Computed values

## Sn2InPd3 (space group Cmcm)
PET-OMAD-S (machine-learned potential) results
remark: without LO-TO splitting
ω_max(Γ): 224 cm-1

## In3Se4 (space group C2/m)
PBEsol results
remark: without LO-TO splitting
ω_max(Γ): 190 cm-1

## BaCuBSe3 (space group C2/m)
r2SCAN results
remark: without LO-TO splitting
ω_max(Γ): 753 cm-1

## HgPb5Te6 (space group C2/m)
PET-MAD-S 1.6 (machine-learned potential) results
remark: without LO-TO splitting
ω_max(Γ): 108 cm-1

## Ge4S2SeTe (space group P21/m)
PBEsol results
remark: without LO-TO splitting
ω_max(Γ): 213 cm-1

## Pt2PdNi3 (space group P3m1)
PET-OMat-S (machine-learned potential) results
remark: without LO-TO splitting
ω_max(Γ): 270 cm-1

## Ga5Zn2Ag4 (space group C2/m)
PET-OMAD-S (machine-learned potential) results
remark: without LO-TO splitting
ω_max(Γ): 186 cm-1

## AuV4SiC2 (space group P-6m2)
PBEsol results
remark: without LO-TO splitting
ω_max(Γ): 721 cm-1